DFT-r2SCAN run on (110) NbYBa2O6 surface (No. 225), 9.0 Å thick film finished: CBM depth below vacuum = 2.76 eV
PET-OMat-S (machine-learned potential) run on CoFe2 (No. 69) finished: ΔH_f = -0.01 eV per atom
PET-OMAD-S (machine-learned potential) run on TiHfO4 (No. 125) finished: largest normal-mode wavenumber at the simulation cell's Brillouin-zone center = 749.1 cm^-1
DFT-PBEsol run on half-Heusler CoVSb finished: unit cell dimension a = 5.747 Å; vs experimental value: a = 5.8 Å (half-Heusler)
MACE-MPA-0 (machine-learned potential) run on Ti4N4SO (No. 8) finished: K_0 = 53 GPa
DFT-PBE run on monoclinic NaOH, neutral hydrogen self-interstitial, periodic cell with 24 atoms finished: M_tot per cell = 1 μB, highest spin moment of any atom = 0.456 μB
DFT-PBE run on spinel ZnIn2O4 (Fd-3m), neutral Zn-on-In antisite, 28-atom cell finished: average outward displacement of the defect's nearest neighbors = -0.052 Å, maximum displacement of a host atom from its unrelaxed position = 0.081 Å
DFT-PBE run on Ti3AlN4 (P3m1) finished: density of states within about 0.2 eV of the Fermi energy = 0.610 states/eV per atom
PBE+U run on ZrSeF2 (P4/mmm), Ti substituting for Zr, 1 in 8 finished: theoretical max. energy gap near E_F = 0.359 eV, theoretical energy gap between occupied and unoccupied states = 0.359 eV
DFT-PBE run on wurtzite AgBr (P63mc), (11-20) surface, 4.4 Å film finished: CBM depth below vacuum = 3.68 eV; vs experimental value: AgBr (Fm-3m): electron affinity = 3.5 eV (approximate value)
PET-OMat-S (machine-learned potential) run on Ca4Ba (No. 87) finished: atomic volume = 46.0 Å³ per atom
DFT (LDA) run on CdHgPCl (R3m) finished: theoretical band gap E_g = 0.00 eV
DFT-PBEsol run on Ni3Pt (No. 166), palladium-for-nickel substitution (site 1 of 3), 16.7% Pd-doped finished: density of states within about 0.4 eV of the Fermi energy = 1.450 states/eV per atom, spin polarization P close to the Fermi level = -60.30 %, M_tot per cell = 4.395 μB, highest spin moment of any atom = 0.803 μB
DFT-PBEsol run on (100) Ni2FeMn surface (No. 119), 5.2 Å thick film (remark: not the ground state) finished: spin polarization P close to the Fermi level = -35.00 %, highest spin moment of any atom = 3.587 μB
DFT-PBE run on CdHgSTe (P3m1), neutral Te-on-S antisite, 36-atom cell finished: average outward displacement of the defect's nearest neighbors = 0.205 Å, maximum displacement of a host atom from its unrelaxed position = 0.312 Å
LAK run on Pb6S5Se (No. 12) (remark: doubtful) finished: m_e* = 0.20 mₑ